DFT results

crystal & system & theory & remark & oxygen 1s ionisation energy referred to the adsorbate-free surface's vacuum level after calibration against a single measured line [eV] & E_B(O 1s) − E_B(substrate O 1s) [eV] & initial-state contribution to the O 1s core-level shift relative to the substrate peak [eV] & O 1s XPS shift due to final-state effects, measured from the substrate's own peak [eV] \\
\hline
α-SiO2(0001) (quartz) with 9.7 geminal Si–OH groups per nm² & surface O atom (bonded to Si; accepting an H bond from N, accepting an H bond from O; 0.1 Å above the adsorbate-free surface's top heavy atom) beside intact adsorbed HNMe2, adsorbed at a surface density of 0.70 × 10¹⁴ per cm² & r2SCAN ΔSCF on r2SCAN+rVV10 geometries & its lab check passed, but had no case like this & 536.20 & -1.81 & -1.54 & -0.27 \\
hydroxylated monoclinic HfO2(-111), with 2.3 terminal OH and 2.3 bridging OH per nm² & O atom (in CH3O3S; bonded to S) of reacted MeSO3H (split into CH3O3S (on Hf) and H (on O)), coverage 0.76 per nm² & r2SCAN ΔSCF on r2SCAN+rVV10 geometries & its lab check passed, but had no case like this; other products may be lower & 536.83 & 1.62 & 0.23 & 1.39 \\
bare α-Al2O3(0001) & surface O atom (bonded to 5 Al; 2.2 Å below the adsorbate-free surface's top heavy atom; one of 2 alike) beside reacted AlMe3 (split into CH3Al (on O) and 2 × CH3 (on Al)), coverage 0.73 per nm² & r2SCAN ΔSCF on r2SCAN+rVV10 geometries & its lab check passed, but had no case like this; other products may be lower & 535.73 & 0.39 & 0.43 & -0.04 \\